DFT results

We ran PBEsol+DMFT on Ti13Fe3 (Amm2, No. 38) and found that its highest instantaneous on-site magnetic moment of the d electrons is 1.740 μB.